Relaxed structures from a DFT study of Zn on Si's site at the 90° Shockley partial in Si (Fd-3m)

They can include metastable forms and reference structures, such as a clean host or a free molecule. Learned potentials proposed many of the starting structures, and made any amorphous part.

The defect in the dipole's cell (Si575Zn, charge +2), relaxed in r2SCAN:
576
Lattice="18.8602 -18.9094 0.0129 21.0645 18.9094 -0.0214 0 0 15.3992" pbc="T T T"
Si 19.629 -16.149 0.015
Si 21.822 -15.348 0.018
Si 15.046 -13.016 0.011
Si 21.73 -12.987 0.012
Si 17.271 -12.214 0.013
Si 23.918 -12.157 0.011
Si 10.544 -9.869 0.016
Si 17.251 -9.845 0.011
Si 23.899 -9.811 0.008
Si 19.478 -9.057 0.009
Si 19.52 -6.692 0.01
Si 26.14 -6.682 0.002
Si 8.262 -5.883 0.01
Si 15.068 -5.901 0.004
Si 21.749 -5.9 0.006
Si 28.354 -5.911 0.024
Si 34.826 -3.669 0.007
Si 28.421 -3.561 0.038
Si 15.17 -3.534 0.004
Si 21.866 -3.537 0.007
Si 3.683 -2.756 0.019
Si 17.443 -2.76 0.004
Si 24.104 -2.743 -0.001
Si 17.743 -0.409 0.013
Si 1.077 0.396 0.025
Si 20.259 2.745 0.006
Si 33.968 2.665 0
Si 7.335 2.791 0.001
Si 13.74 2.891 0.017
Si 22.506 3.542 0.005
Si 36.186 3.523 -0.003
Si 15.95 3.601 0.007
Si 16.013 5.938 0.01
Si 22.617 5.904 0.005
Si 29.338 5.858 0.035
Si 31.593 6.638 0.002
Si 18.225 6.703 0.003
Si 24.858 6.682 0.008
Si 18.251 9.05 0.006
Si 11.64 9.065 -0.009
Si 24.893 9.05 0.004
Si 13.847 9.827 0.024
Si 20.458 9.844 -0.001
Si 27.126 9.835 0.015
Si 20.426 12.203 -0.003
Si 27.104 12.21 0.001
Si 16.032 12.913 -0.003
Si 22.635 12.994 -0.005
Si 22.537 15.355 -0.009
Si 18.112 16.129 -0.013
Si 3.342 -0.396 0.079
Si 7.628 0.428 0.072
Si 29.29 3.474 0.057
Si 13.826 12.162 0.058
Si 30.623 -2.779 0.161
Si 13.348 0.609 0.263
Si 31.224 -0.545 0.776
Si 11.133 0.614 1.256
Si 33.397 -0.623 1.729
Si 11.721 -3.428 1.806
Si 10.573 2.865 1.76
Si 16.301 -16.152 1.934
Si 18.508 -15.351 1.939
Si 18.407 -12.991 1.935
Si 25.018 -12.956 1.922
Si 13.883 -12.262 1.936
Si 20.618 -12.201 1.934
Si 13.886 -9.868 1.928
Si 20.591 -9.84 1.931
Si 27.185 -9.814 1.907
Si 16.125 -9.067 1.937
Si 29.405 -9.089 1.926
Si 9.429 -9.041 1.943
Si 22.801 -9.041 1.932
Si 29.405 -6.767 1.934
Si 16.165 -6.689 1.94
Si 22.837 -6.687 1.932
Si 9.436 -6.637 1.93
Si 18.412 -5.91 1.935
Si 25.053 -5.903 1.925
Si 11.688 -5.827 1.869
Si 4.835 -3.531 1.948
Si 18.524 -3.544 1.939
Si 25.152 -3.549 1.929
Si 33.77 -2.917 1.945
Si 20.776 -2.753 1.927
Si 14.058 -2.705 1.908
Si 21.056 -0.399 1.912
Si 27.633 -0.419 1.891
Si 23.328 0.392 1.861
Si 37.685 0.396 1.899
Si 23.614 2.745 1.923
Si 4.068 2.763 1.932
Si 16.964 2.751 1.937
Si 32.712 3.371 1.926
Si 19.189 3.539 1.932
Si 25.898 3.499 1.924
Si 6.223 3.609 1.904
Si 12.708 3.728 1.921
Si 32.709 5.79 1.919
Si 19.297 5.896 1.93
Si 25.981 5.877 1.925
Si 12.73 6.036 1.931
Si 14.946 6.737 1.934
Si 21.519 6.694 1.928
Si 8.338 6.771 1.862
Si 28.26 9.045 1.943
Si 14.952 9.065 1.945
Si 21.558 9.056 1.928
Si 17.157 9.833 1.933
Si 23.781 9.847 1.926
Si 17.126 12.175 1.935
Si 23.759 12.214 1.923
Si 19.315 12.985 1.923
Si 25.982 13.012 1.926
Si 19.213 15.339 1.916
Si 21.401 16.144 1.914
Si 21.065 18.502 1.914
Si 31.596 -5.993 2.016
Si 27.368 -2.774 1.958
Si 7.061 -2.706 1.955
Si 14.529 -0.376 2.01
Si 4.475 0.414 1.998
Si 16.747 0.396 1.96
Si 30.361 2.653 2.025
Si 28.236 6.652 1.97
Si 31.58 -3.662 2.089
Si 6.788 -0.34 2.106
Si 29.819 0.345 2.373
Si 11.233 -0.344 3.463
Si 34.295 0.344 3.709
Si 9.465 3.683 3.695
Si 26.087 -9.066 3.838
Si 12.773 -9.034 3.845
Si 12.792 -6.634 3.824
Si 24.08 -2.755 3.847
Si 10.662 -2.651 3.754
Si 24.302 -0.398 3.825
Si 36.588 -0.416 3.798
Si 1.09 0.404 3.841
Si 26.519 0.375 3.777
Si 33.977 2.706 3.826
Si 13.68 2.78 3.828
Si 22.515 3.54 3.846
Si 36.202 3.532 3.833
Si 22.626 5.906 3.849
Si 9.444 6.009 3.765
Si 24.869 6.69 3.845
Si 24.91 9.067 3.847
Si 20.419 12.194 3.848
Si 27.147 12.262 3.848
Si 22.626 12.986 3.845
Si 22.521 15.346 3.839
Si 18.118 16.143 3.842
Si 19.632 -16.145 3.865
Si 21.825 -15.345 3.868
Si 15.055 -13.01 3.856
Si 21.723 -12.99 3.86
Si 17.278 -12.215 3.859
Si 23.919 -12.194 3.856
Si 10.545 -9.872 3.862
Si 17.256 -9.848 3.857
Si 23.885 -9.848 3.855
Si 19.482 -9.062 3.856
Si 19.521 -6.699 3.856
Si 26.095 -6.736 3.851
Si 28.311 -6.031 3.854
Si 15.054 -5.874 3.863
Si 21.745 -5.904 3.854
Si 8.325 -5.803 3.864
Si 28.335 -3.723 3.866
Si 34.83 -3.627 3.891
Si 15.13 -3.497 3.87
Si 21.855 -3.546 3.852
Si 8.313 -3.388 3.854
Si 3.66 -2.763 3.862
Si 17.424 -2.747 3.865
Si 3.326 -0.403 3.866
Si 17.726 -0.396 3.921
Si 13.431 0.422 3.902
Si 19.996 0.391 3.869
Si 20.269 2.745 3.856
Si 26.982 2.706 3.878
Si 7.289 2.894 3.856
Si 15.897 3.548 3.856
Si 29.348 5.833 3.916
Si 15.99 5.901 3.859
Si 31.602 6.634 3.852
Si 18.207 6.677 3.853
Si 11.639 6.773 3.852
Si 18.241 9.029 3.853
Si 11.636 9.094 3.859
Si 13.855 9.82 3.874
Si 20.448 9.834 3.851
Si 27.146 9.873 3.857
Si 13.842 12.145 3.905
Si 16.03 12.942 3.868
Si 30.468 -2.855 4.027
Si 29.316 3.436 3.974
Si 7.699 0.603 4.122
Si 29.894 -0.612 4.563
Si 9.903 0.605 5.122
Si 27.683 -0.607 5.537
Si 10.44 2.85 5.627
Si 11.712 -3.437 5.739
Si 33.422 -0.432 5.717
Si 37.71 0.399 5.714
Si 8.351 6.749 5.714
Si 21.107 18.512 5.748
Si 16.289 -16.153 5.786
Si 18.5 -15.357 5.791
Si 18.402 -12.996 5.789
Si 25.014 -12.943 5.795
Si 13.933 -12.208 5.782
Si 20.613 -12.209 5.787
Si 13.91 -9.832 5.77
Si 20.581 -9.85 5.785
Si 27.19 -9.826 5.76
Si 16.145 -9.051 5.781
Si 22.79 -9.06 5.779
Si 29.398 -9.062 5.793
Si 9.429 -9.046 5.788
Si 16.179 -6.682 5.778
Si 22.816 -6.71 5.782
Si 29.398 -6.74 5.802
Si 9.436 -6.646 5.785
Si 31.605 -5.999 5.84
Si 18.424 -5.908 5.78
Si 25.027 -5.941 5.775
Si 11.683 -5.834 5.763
Si 25.091 -3.604 5.78
Si 4.819 -3.543 5.78
Si 18.536 -3.547 5.781
Si 27.298 -2.892 5.77
Si 20.785 -2.753 5.779
Si 33.71 -2.797 5.782
Si 7.032 -2.706 5.77
Si 14.021 -2.699 5.818
Si 21.065 -0.4 5.79
Si 4.311 0.408 5.821
Si 16.592 0.401 5.847
Si 23.299 0.405 5.769
Si 16.95 2.745 5.785
Si 4.068 2.774 5.782
Si 23.596 2.757 5.78
Si 19.184 3.53 5.776
Si 25.866 3.535 5.777
Si 32.853 3.51 5.785
Si 6.231 3.629 5.8
Si 12.654 3.582 5.754
Si 12.698 5.927 5.763
Si 19.295 5.89 5.778
Si 25.968 5.902 5.778
Si 32.776 5.883 5.773
Si 14.912 6.692 5.782
Si 21.519 6.685 5.773
Si 28.221 6.679 5.805
Si 14.937 9.032 5.796
Si 21.557 9.049 5.774
Si 28.255 9.061 5.785
Si 17.148 9.804 5.777
Si 23.781 9.837 5.772
Si 17.129 12.146 5.775
Si 23.754 12.205 5.768
Si 19.314 12.982 5.771
Si 25.974 13.001 5.77
Si 19.223 15.343 5.766
Si 21.412 16.147 5.767
Si 31.581 -3.677 5.893
Si 6.522 -0.373 5.882
Si 14.268 -0.338 5.948
Si 30.627 2.689 5.882
Si 31.243 0.383 6.169
Si 9.811 -0.375 7.309
Si 26.756 0.346 7.535
Si 10.412 -2.682 7.596
Si 24.447 -0.402 7.64
Si 34.517 0.369 7.609
Si 9.461 3.675 7.587
Si 9.435 5.999 7.642
Si 19.627 -16.148 7.72
Si 21.821 -15.349 7.72
Si 15.06 -12.998 7.714
Si 21.727 -12.988 7.714
Si 17.282 -12.205 7.716
Si 23.916 -12.161 7.712
Si 10.546 -9.864 7.716
Si 17.256 -9.837 7.712
Si 23.894 -9.816 7.708
Si 12.782 -9.054 7.697
Si 19.482 -9.054 7.711
Si 26.104 -9.035 7.685
Si 12.814 -6.669 7.675
Si 19.519 -6.69 7.712
Si 26.129 -6.693 7.701
Si 8.263 -5.883 7.709
Si 15.07 -5.899 7.705
Si 21.747 -5.901 7.708
Si 28.343 -5.927 7.722
Si 28.39 -3.581 7.728
Si 34.817 -3.641 7.676
Si 8.187 -3.509 7.698
Si 15.171 -3.533 7.706
Si 21.858 -3.538 7.711
Si 3.685 -2.754 7.721
Si 17.445 -2.76 7.706
Si 24.092 -2.748 7.702
Si 17.745 -0.409 7.717
Si 36.724 -0.413 7.662
Si 1.08 0.398 7.735
Si 19.986 0.392 7.701
Si 20.258 2.745 7.707
Si 27.015 2.706 7.664
Si 34.004 2.704 7.714
Si 7.334 2.791 7.701
Si 13.74 2.891 7.716
Si 22.503 3.542 7.703
Si 29.321 3.452 7.73
Si 36.215 3.545 7.705
Si 15.949 3.601 7.707
Si 29.352 5.846 7.713
Si 16.012 5.938 7.709
Si 22.615 5.904 7.704
Si 31.603 6.645 7.698
Si 11.642 6.741 7.683
Si 18.225 6.699 7.702
Si 24.856 6.684 7.703
Si 18.253 9.045 7.703
Si 11.64 9.064 7.691
Si 24.892 9.052 7.702
Si 13.851 9.82 7.721
Si 20.458 9.844 7.699
Si 27.125 9.841 7.709
Si 13.833 12.152 7.75
Si 20.428 12.203 7.697
Si 27.104 12.214 7.699
Si 16.029 12.932 7.685
Si 22.637 12.995 7.696
Si 22.539 15.357 7.694
Si 18.112 16.132 7.685
Si 3.344 -0.395 7.784
Si 7.626 0.427 7.771
Si 30.604 -2.852 7.85
Si 13.349 0.608 7.963
Si 31.156 -0.608 8.336
Si 11.133 0.613 8.955
Si 33.345 -0.619 9.364
Si 11.721 -3.428 9.506
Si 10.573 2.865 9.459
Si 16.302 -16.152 9.647
Si 18.509 -15.35 9.647
Si 18.408 -12.99 9.64
Si 25.018 -12.956 9.623
Si 13.885 -12.259 9.638
Si 20.618 -12.2 9.637
Si 13.887 -9.866 9.63
Si 20.591 -9.84 9.634
Si 27.185 -9.814 9.608
Si 16.126 -9.066 9.639
Si 29.404 -9.089 9.627
Si 9.429 -9.041 9.642
Si 22.801 -9.04 9.634
Si 29.404 -6.768 9.634
Si 16.166 -6.688 9.642
Si 22.838 -6.686 9.633
Si 9.437 -6.637 9.63
Si 18.413 -5.909 9.638
Si 25.054 -5.902 9.626
Si 11.688 -5.827 9.569
Si 4.836 -3.531 9.649
Si 18.524 -3.543 9.643
Si 25.153 -3.548 9.629
Si 33.761 -2.909 9.616
Si 20.776 -2.752 9.634
Si 14.059 -2.705 9.609
Si 21.063 -0.399 9.624
Si 27.612 -0.415 9.566
Si 23.338 0.391 9.578
Si 37.692 0.396 9.622
Si 23.615 2.745 9.617
Si 4.069 2.763 9.634
Si 16.963 2.752 9.637
Si 32.719 3.381 9.631
Si 19.189 3.539 9.633
Si 25.898 3.501 9.607
Si 6.224 3.609 9.605
Si 12.708 3.728 9.621
Si 32.711 5.798 9.621
Si 19.297 5.896 9.63
Si 25.98 5.879 9.618
Si 12.729 6.035 9.631
Si 14.946 6.736 9.634
Si 21.519 6.693 9.628
Si 28.236 6.653 9.645
Si 8.338 6.771 9.563
Si 28.26 9.046 9.631
Si 14.952 9.064 9.646
Si 21.558 9.056 9.627
Si 17.158 9.832 9.625
Si 23.781 9.847 9.625
Si 17.126 12.172 9.618
Si 23.759 12.214 9.624
Si 19.315 12.984 9.621
Si 25.982 13.011 9.626
Si 19.213 15.338 9.612
Si 21.401 16.143 9.616
Si 21.07 18.502 9.629
Si 31.603 -6.02 9.711
Si 27.371 -2.772 9.654
Si 7.062 -2.706 9.656
Si 14.529 -0.376 9.711
Si 4.478 0.415 9.701
Si 16.748 0.396 9.663
Si 30.364 2.678 9.714
Si 31.59 -3.699 9.771
Si 6.79 -0.34 9.807
Si 29.804 0.371 9.942
Si 11.232 -0.344 11.162
Si 34.203 0.297 11.409
Si 9.466 3.683 11.395
Si 26.097 -9.051 11.539
Si 12.77 -9.037 11.547
Si 12.791 -6.636 11.525
Si 10.661 -2.651 11.454
Si 24.343 -0.399 11.538
Si 36.542 -0.429 11.495
Si 1.098 0.404 11.547
Si 26.577 0.378 11.493
Si 33.941 2.669 11.542
Si 13.68 2.78 11.528
Si 22.518 3.54 11.544
Si 36.173 3.511 11.54
Si 22.627 5.906 11.548
Si 9.444 6.008 11.465
Si 24.871 6.688 11.542
Si 24.91 9.065 11.545
Si 20.418 12.192 11.547
Si 27.148 12.258 11.546
Si 22.625 12.984 11.546
Si 22.52 15.344 11.54
Si 18.113 16.138 11.537
Si 19.636 -16.145 11.569
Si 21.827 -15.341 11.57
Si 15.041 -13.028 11.559
Si 21.727 -12.986 11.562
Si 17.268 -12.224 11.562
Si 23.923 -12.187 11.557
Si 10.543 -9.874 11.563
Si 17.252 -9.855 11.559
Si 23.894 -9.838 11.555
Si 19.479 -9.064 11.558
Si 19.522 -6.7 11.558
Si 26.113 -6.715 11.551
Si 28.332 -6 11.554
Si 15.052 -5.875 11.564
Si 21.748 -5.902 11.556
Si 8.325 -5.804 11.564
Si 28.377 -3.68 11.564
Si 34.834 -3.653 11.554
Si 15.129 -3.497 11.571
Si 21.863 -3.544 11.556
Si 8.313 -3.389 11.554
Si 3.659 -2.765 11.564
Si 24.093 -2.751 11.551
Si 17.422 -2.747 11.567
Si 3.33 -0.404 11.57
Si 17.727 -0.396 11.624
Si 13.429 0.422 11.602
Si 19.998 0.392 11.575
Si 20.271 2.746 11.556
Si 26.972 2.723 11.566
Si 7.291 2.893 11.556
Si 15.897 3.55 11.556
Si 29.279 3.47 11.648
Si 15.989 5.902 11.56
Si 29.334 5.855 11.596
Si 31.594 6.63 11.552
Si 18.206 6.68 11.552
Si 11.639 6.773 11.552
Si 18.24 9.031 11.55
Si 11.635 9.093 11.559
Si 13.854 9.816 11.578
Si 20.448 9.833 11.551
Si 27.148 9.867 11.553
Si 13.84 12.14 11.611
Si 16.031 12.924 11.551
Si 30.533 -2.827 11.699
Si 7.701 0.603 11.822
Si 30.067 -0.532 12.112
Si 9.905 0.605 12.823
Si 27.821 -0.568 13.243
Si 10.441 2.85 13.327
Si 11.711 -3.438 13.438
Si 33.346 -0.591 13.4
Si 37.687 0.388 13.401
Si 8.353 6.752 13.414
Si 21.094 18.508 13.441
Si 16.279 -16.163 13.484
Si 18.492 -15.361 13.49
Si 18.4 -12.999 13.488
Si 25.017 -12.941 13.495
Si 13.903 -12.24 13.483
Si 20.612 -12.207 13.487
Si 13.895 -9.854 13.47
Si 20.585 -9.846 13.485
Si 27.193 -9.822 13.46
Si 16.134 -9.064 13.48
Si 22.796 -9.051 13.479
Si 29.399 -9.058 13.492
Si 9.427 -9.049 13.489
Si 16.174 -6.692 13.478
Si 22.831 -6.698 13.482
Si 29.4 -6.733 13.503
Si 9.434 -6.647 13.485
Si 31.603 -5.988 13.545
Si 18.42 -5.912 13.48
Si 25.045 -5.919 13.476
Si 11.681 -5.835 13.463
Si 18.535 -3.55 13.48
Si 25.131 -3.576 13.479
Si 4.819 -3.548 13.48
Si 33.755 -2.882 13.478
Si 20.787 -2.753 13.479
Si 27.35 -2.848 13.474
Si 7.032 -2.708 13.47
Si 14.019 -2.699 13.518
Si 21.077 -0.402 13.491
Si 4.316 0.408 13.522
Si 16.588 0.402 13.546
Si 23.319 0.403 13.473
Si 16.951 2.746 13.485
Si 4.072 2.774 13.482
Si 23.598 2.756 13.48
Si 32.767 3.431 13.486
Si 19.185 3.533 13.476
Si 25.865 3.535 13.479
Si 6.233 3.631 13.499
Si 12.655 3.582 13.454
Si 32.737 5.835 13.476
Si 12.698 5.927 13.463
Si 19.295 5.894 13.478
Si 25.966 5.902 13.479
Si 14.912 6.693 13.484
Si 21.521 6.685 13.473
Si 28.219 6.676 13.508
Si 14.935 9.033 13.5
Si 21.557 9.049 13.474
Si 28.253 9.059 13.486
Si 17.147 9.805 13.476
Si 23.782 9.835 13.472
Si 17.127 12.146 13.472
Si 23.754 12.202 13.468
Si 19.311 12.979 13.47
Si 25.975 12.996 13.47
Si 19.216 15.337 13.464
Si 21.405 16.145 13.465
Si 31.581 -3.66 13.602
Si 6.524 -0.374 13.582
Si 14.265 -0.338 13.647
Si 30.459 2.671 13.568
Zn 31.193 0.438 13.994
Si 9.812 -0.375 15.009
Si 26.81 0.35 15.242
Si 10.411 -2.683 15.296
Si 24.48 -0.401 15.339
Si 36.689 -0.422 15.34
Si 34.447 0.322 15.276
Si 9.461 3.676 15.286
Si 9.436 5.999 15.341
Si 12.778 -9.058 15.396
Si 26.108 -9.026 15.384
Si 12.813 -6.672 15.373
Si 8.187 -3.51 15.397
Si 19.982 0.393 15.393
Si 27.004 2.715 15.378
Si 11.641 6.742 15.382
